DFT results

CsY18N18 (Cmmm), spin polarization neglected; r²SCAN+rVV10; mass per unit volume: 5.29 g cm⁻³; cohesion energy: 6.36 eV atom⁻¹; density of states at the Fermi energy: 0.078 per eV per atom
CsAlWSi2N5 (P1); r²SCAN+rVV10; mass per unit volume: 3.65 g cm⁻³; ΔE vs. competing phases: 50 meV atom⁻¹; cohesion energy: 5.76 eV atom⁻¹; density of states at the Fermi energy: 0.16 per eV per atom
NiAs-type BaO (P63/mmc); r2SCAN; mass per unit volume: 6.20 g cm⁻³; ΔE vs. competing phases: 15 meV atom⁻¹; cohesion energy: 5.18 eV atom⁻¹; vs experiment: BaO (Fm-3m): cohesive energy = 5.15 eV per atom (from formation heats); BaO (halite, Fm-3m): density = 6.09 g/cm³ (calculated from molar volume)
AcSi (Cmcm); r2SCAN; mass per unit volume: 7.32 g cm⁻³; ΔE vs. competing phases: 7 meV atom⁻¹; cohesion energy: 4.75 eV atom⁻¹; density of states at the Fermi energy: 0.49 per eV per atom
BiGeTe3 (R-3); optB86b-vdW; mass per unit volume: 6.59 g cm⁻³; ΔE vs. competing phases: 9 meV atom⁻¹
Ni (P4132); r2SCAN; mass per unit volume: 9.06 g cm⁻³; ΔE vs. competing phases: 112 meV atom⁻¹; cohesion energy: 4.54 eV atom⁻¹; density of states at the Fermi energy: 1.74 per eV per atom; vs experiment: Ni (Fm-3m): density = 8.902 g/cm³ (99.95% pure), cohesive energy = 103 kcal/mol (heat of atomisation)
Rb2NiTeO6 (P-3m1); r²SCAN+U; mass per unit volume: 4.56 g cm⁻³; ΔE vs. competing phases: 44 meV atom⁻¹
Ge10O17 (P1); r2SCAN; mass per unit volume: 5.51 g cm⁻³; cohesion energy: 4.86 eV atom⁻¹
HgIn6Te4 (P-1); r²SCAN+rVV10; mass per unit volume: 6.95 g cm⁻³; ΔE vs. competing phases: 98 meV atom⁻¹; cohesion energy: 2.65 eV atom⁻¹; density of states at the Fermi energy: 0.31 per eV per atom
TiFe4Si3 (Im-3m); r2SCAN; mass per unit volume: 6.90 g cm⁻³; ΔE vs. competing phases: 7 meV atom⁻¹; cohesion energy: 5.08 eV atom⁻¹
CsNaSr6Nb16O32 (Pm), spin polarization neglected; r2SCAN; mass per unit volume: 5.71 g cm⁻³; cohesion energy: 6.48 eV atom⁻¹; density of states at the Fermi energy: 0.077 per eV per atom
NaAlSi2N4 (Pc); r²SCAN+rVV10; mass per unit volume: 3.23 g cm⁻³; ΔE vs. competing phases: 102 meV atom⁻¹; cohesion energy: 5.48 eV atom⁻¹